At the HSE06 level, a Sn atom occupying a Ga lattice site in HfGaAl (No. 129) (substituted fraction x = 1/8) shows a density of states within about 0.4 eV of the Fermi energy of 0.356 states/eV per atom. According to HSE06, Pd5Pt7Al4 (No. 38) has a density of states within about 0.4 eV of the Fermi energy of 0.409 states/eV per atom. According to r2SCAN, Ca3Au4Zn2In2 (No. 164) has a density of states within about 0.4 eV of the Fermi energy of 0.456 states/eV per atom. According to r2SCAN, a B atom occupying a N lattice site (next to 6 Nb) in Nb3MoN4 (No. 187) (substituted fraction x = 1/16) has a density of states within about 0.4 eV of the Fermi energy of 0.339 states/eV per atom. At the r2SCAN level, a neutral C-site vacancy in Sn2Ge3C (No. 8) (30-site supercell) shows a density of states within about 0.4 eV of the Fermi energy of 0.235 states/eV per atom. According to rMS-RPBEl, a W atom occupying an In lattice site in NaCl-type InP (substituted fraction x = 1/16) has a density of states within about 0.4 eV of the Fermi energy of 0.373 states/eV per atom. At the MS0 level, the neutral N interstitial in Y3Sc3IrTe2 (No. 157) (27-site supercell) shows a density of states within about 0.4 eV of the Fermi energy of 0.749 states/eV per atom. At the HISS level, Ca3Ag2Al9 (C2/m) shows a density of states within about 0.4 eV of the Fermi energy of 0.187 states/eV per atom. At the PBEsol level, an Ag atom occupying a Pd lattice site (next to 12 Pd) in MnPd7 (No. 225) (substituted fraction x = 1/28) (remark: not the ground state) shows a density of states within about 0.4 eV of the Fermi energy of 1.201 states/eV per atom, a DOS spin polarization near E_F of -0.47 %, a total spin magnetic moment of the cell of 22.94 Bohr magnetons and a largest local magnetic moment (spin contribution) of 4.091 Bohr magnetons. At the LAK level, BaFe2Se4 (I4/m) (remark: not the ground state; doubtful) shows a density of states within about 0.4 eV of the Fermi energy of 0.866 states/eV per atom. According to HSE06, Ta5MoPt10 (No. 71) has a density of states within about 0.4 eV of the Fermi energy of 0.429 states/eV per atom and an energy of mixing ΔE_mix (reference states: Mo3Pt5 and Ta3Pt5, both in space group Cmmm) of -73.17 meV atom⁻¹. According to HSE06, a neutral Mn antisite on the Au site (site 1 of 3) in MnAu3 (No. 69) (32-site supercell) has a density of states within about 0.4 eV of the Fermi energy of 0.231 states/eV per atom, a DOS spin polarization near E_F of -6.81 %, a total spin magnetic moment of the cell of 4.199 Bohr magnetons and a largest local magnetic moment (spin contribution) of 4.579 Bohr magnetons. According to r2SCAN, Mn3Fe3Co5Si5 (No. 160) has a density of states within about 0.4 eV of the Fermi energy of 0.494 states/eV per atom, a DOS spin polarization near E_F of 72.63 % and a largest local magnetic moment (spin contribution) of 3.044 Bohr magnetons. According to v2-sregTM, a S atom occupying a P lattice site (site 2 of 3) in In6N2P3Sb (No. 6) (substituted fraction x = 1/6) has a density of states within about 0.4 eV of the Fermi energy of 0.156 states/eV per atom. At the r2SCAN level, Ba2Ag (No. 164) shows a density of states within about 0.4 eV of the Fermi energy of 1.014 states/eV per atom. According to BEEF-vdW, a Zr atom occupying a Hf lattice site (next to 3 Al, 12 Mn and 1 Nb) in Hf2NbMn8Al (No. 156) (substituted fraction x = 1/6) has a density of states within about 0.4 eV of the Fermi energy of 1.230 states/eV per atom, a DOS spin polarization near E_F of 5.23 %, a total spin magnetic moment of the cell of 4.281 Bohr magnetons and a largest local magnetic moment (spin contribution) of 0.933 Bohr magnetons.